DFT results

## wurtzite aluminium nitride, Au_Al, charge -2
PBEsol results
remark: from a small supercell, whose images affect the defect strongly
distance from Au to N (the nearest N): 2.19 Å
distance from Au to N (the 2nd to 4th nearest N): 2.25 Å